Crystal  Space group  System  Theory  Remark  Result  lab value
InCu7O4  #12  -  r2SCAN  -  lowest optical phonon frequency at Γ (imaginary shown as negative) 33.53 1/cm  -
YScAlN3  #156  -  PBE  -  lowest optical phonon frequency at Γ (imaginary shown as negative) 139.3 1/cm; one-third of the trace of the high-frequency dielectric tensor 9.280  -
Co2CrSi Heusler alloy  -  -  RPBE  -  lowest optical phonon frequency at Γ (imaginary shown as negative) 233.4 1/cm  -
In3PAs2  #119  -  GFN1-xTB (tight binding)  -  lowest optical phonon frequency at Γ (imaginary shown as negative) 23.30 1/cm  -
LaSc2BiO6  #155  -  MACE-MPA-0 (machine-learned potential)  -  lowest optical phonon frequency at Γ (imaginary shown as negative) -112.3 1/cm  -
Ti2Nb3VN6  #8  -  PET-OMat-S (machine-learned potential)  -  lowest optical phonon frequency at Γ (imaginary shown as negative) -58.51 1/cm  -
hcp rhodium  -  +2.4% axial strain in the [11-20] direction  MEAM (force field)  -  lowest optical phonon frequency at Γ (imaginary shown as negative) 171.8 1/cm  -
TiNb2N3  #164  -  MACE-MPA-0 (machine-learned potential)  -  lowest optical phonon frequency at Γ (imaginary shown as negative) 88.68 1/cm  -
YPtSb (yttrium platinum antimonide)  #216  -  r2SCAN  -  lowest optical phonon frequency at Γ (imaginary shown as negative) 124.8 1/cm  -
HfZrO3S  #25  -  PBEsol  -  lowest optical phonon frequency at Γ (imaginary shown as negative) 67.37 1/cm; one-third of the trace of the high-frequency dielectric tensor 6.098; n_avg (long-wavelength limit, mean over directions) 2.470  -
ordered Si0.5Ge0.5  #156  +0.75% axial strain in the [0001] direction  GFN1-xTB (tight binding)  -  lowest optical phonon frequency at Γ (imaginary shown as negative) 38.92 1/cm  -
PbSe  -  sheet, -1% biaxial strain in its plane  GFN1-xTB (tight binding)  -  lowest optical phonon frequency at Γ (imaginary shown as negative) 43.94 1/cm  -
NaTaO3 (sodium tantalate)  #148  -  PET-MAD-S 1.6+D3(BJ) (machine-learned potential)  -  lowest optical phonon frequency at Γ (imaginary shown as negative) 104.4 1/cm  -
w-BN  P63mc  +3% uniaxial strain along [0001]  PBE+D3(BJ)  -  lowest optical phonon frequency at Γ (imaginary shown as negative) 467.9 1/cm; one-third of the trace of the high-frequency dielectric tensor 4.664  unstrained BN (cubic, F-43m): electronic permittivity = 4.5 (300 K)
Mg3SSeTe  #156  -  PET-OMat-S (machine-learned potential)  -  lowest optical phonon frequency at Γ (imaginary shown as negative) 39.26 1/cm  -
LaHfNO2  #74  -  PBEsol  -  lowest optical phonon frequency at Γ (imaginary shown as negative) -86.99 1/cm  -
NaMnF3 (sodium manganese trifluoride)  #221  -  MACE-MPA-0 (machine-learned potential)  not the ground state  lowest optical phonon frequency at Γ (imaginary shown as negative) -79.29 1/cm  -
NbFeSb  F-43m  +4.5% shear strain between [001] and [110]  PET-OMat-S (machine-learned potential)  -  lowest optical phonon frequency at Γ (imaginary shown as negative) 200.2 1/cm  -
AlB2-type hafnium diboride  #191  +0.8% axial strain in the [0001] direction  PBEsol  -  lowest optical phonon frequency at Γ (imaginary shown as negative) 446.6 1/cm  -
TiO2  Pa-3  on the lattice of SnO2  PET-OMat-S (machine-learned potential)  -  lowest optical phonon frequency at Γ (imaginary shown as negative) -376.5 1/cm  -
ordered PbSnSe0.5Te1.5  #47  -  MACE-MPA-0 (machine-learned potential)  -  lowest optical phonon frequency at Γ (imaginary shown as negative) -85.74 1/cm  -
1T-tin diselenide  #164  +2% axial strain in the [1-100] direction  PBE+D3(BJ)  -  lowest optical phonon frequency at Γ (imaginary shown as negative) 123.9 1/cm  -
ZrPb3  #139  -  SevenNet-l3i5 (machine-learned potential)  -  lowest optical phonon frequency at Γ (imaginary shown as negative) 15.00 1/cm  -
ordered GaTe0.5Se0.5  #160  under biaxial strain of -1.5% in the (0001) plane  MACE-MPA-0+D3(BJ) (machine-learned potential)  -  lowest optical phonon frequency at Γ (imaginary shown as negative) 51.82 1/cm  -
SrMgO2  #62  -  PET-OMat-S (machine-learned potential)  -  lowest optical phonon frequency at Γ (imaginary shown as negative) 80.02 1/cm  -
BaTi2SnO6  P4/mmm  -  MACE-MPA-0 (machine-learned potential)  -  lowest optical phonon frequency at Γ (imaginary shown as negative) -188.9 1/cm  -
Ge5Si  P3m1  +2.25% biaxial strain in the (11-20) plane, other dimensions held  Tersoff (force field)  -  lowest optical phonon frequency at Γ (imaginary shown as negative) 92.90 1/cm  -
ordered W0.75Mo0.25O3  #75  -3% biaxial strain parallel to (100), zero out-of-plane strain  PBEsol  -  lowest optical phonon frequency at Γ (imaginary shown as negative) -194.8 1/cm  -
BiSbTe3  -  sheet, +4.5% biaxial strain in its plane  PBEsol  -  lowest optical phonon frequency at Γ (imaginary shown as negative) 41.63 1/cm  -
HfSSe  #10  under biaxial strain of +1.5% in the (100) plane  PET-OMat-S+D3(BJ) (machine-learned potential)  -  lowest optical phonon frequency at Γ (imaginary shown as negative) 58.04 1/cm  -
ordered Hf0.2Zr0.8S2  #166  -  MACE-MPA-0 (machine-learned potential)  -  lowest optical phonon frequency at Γ (imaginary shown as negative) 37.54 1/cm  -
ordered Sn0.5Si1.5GeC  #156  -  MACE-MPA-0 (machine-learned potential)  -  lowest optical phonon frequency at Γ (imaginary shown as negative) 20.31 1/cm  -